Computed values

Ta3W2Mo2 (space group P-1), (010) surface, 11.9 Å film | r²SCAN+rVV10 | electronic density of states near the Fermi level (within about 0.2 eV) 0.755 states/eV per atom
HfTi4C5 (space group I4/m), (110) surface, 9.8 Å film | r²SCAN+D3(BJ)+SOC | electronic density of states near the Fermi level (within about 0.2 eV) 0.139 states/eV per atom
Mg2Pd2In3 (space group C2/m), (100) surface, 4.6 Å film | DFT-PBEsol (remark: doubtful) | electronic density of states near the Fermi level (within about 0.2 eV) 0.604 states/eV per atom
TaPd2Zn (space group P4/mmm), (110) surface, 8.0 Å film | r²SCAN+SOC | electronic density of states near the Fermi level (within about 0.2 eV) 0.627 states/eV per atom
(100) Nb2WTiO8 surface (space group Cmmm), 10.2 Å thin film | r²SCAN+D3(BJ)-ATM | electronic density of states near the Fermi level (within about 0.2 eV) 0.369 states/eV per atom
NiCu2Al2, (0001) surface slab, ~10 Å thick, indexed on the ordered crystal's axes, outermost Al replaced by In | WC | electronic density of states near the Fermi level (within about 0.2 eV) 0.608 states/eV per atom
(110) TiCoNiCu surface (space group P4mm), 4.2 Å thin film | DFT-r2SCAN | electronic density of states near the Fermi level (within about 0.2 eV) 0.710 states/eV per atom | spin polarization near EF -21.36 %
Sc8Ta (space group I4/mmm) | DFT-PBEsol | electronic density of states near the Fermi level (within about 0.2 eV) 1.450 states/eV per atom | Hill shear modulus 28.24 GPa | Hill-averaged Young's modulus 73.66 GPa | stiffness matrix element C11 109.3 GPa | stiffness matrix element C12 25.32 GPa | stiffness matrix element C13 53.02 GPa
(110) ScPdCuSn surface (space group F-43m), 9.1 Å thin film | MVS | electronic density of states near the Fermi level (within about 0.2 eV) 0.440 states/eV per atom
Hf3ZrC2N2 (space group C2/m), (010) surface, 8.1 Å film | r²SCAN+SOC | electronic density of states near the Fermi level (within about 0.2 eV) 0.313 states/eV per atom
(11-20) LuAuSi surface (space group P-6m2), 4.3 Å thin film | DFT-PBEsol (remark: doubtful) | electronic density of states near the Fermi level (within about 0.2 eV) 0.824 states/eV per atom
Sc3Rh2 (space group P-3m1) | DFT-r2SCAN | electronic density of states near the Fermi level (within about 0.2 eV) 0.704 states/eV per atom
(001) Ag2ClF2 surface (space group Fddd), 4.7 Å thin film | MS-PBEl | electronic density of states near the Fermi level (within about 0.2 eV) 0.431 states/eV per atom
Pt4Ag (space group C2/m), (001) surface, 17.9 Å film | DFT-PBEsol | electronic density of states near the Fermi level (within about 0.2 eV) 1.489 states/eV per atom
FeCo4Pt, (10-10) film, about 10 Å thick, with Pd for the outermost Co | DFT-HSE06 | electronic density of states near the Fermi level (within about 0.2 eV) 0.230 states/eV per atom | spin polarization near EF -18.49 % | largest local magnetic moment (spin contribution) 3.523 Bohr magnetons
W2MoGe3Si3 (space group I4mm), (110) surface, 6.9 Å film | DFT-HSE06 | electronic density of states near the Fermi level (within about 0.2 eV) 0.512 states/eV per atom